First-principles data

* wurtzite AlN (space group P63mc), S on N's site next to a vacancy of Al, charge -2, atom: Al with 3 N at 1.87 to 1.88 Å and 1 S at 2.20 Å, 2.2 Å from the defect: PBEsol ΔSCF on r2SCAN geometries (remark: such values missed their lab check, which had only other elements) Al 2p binding energy shift with respect to the pristine bulk -0.73 eV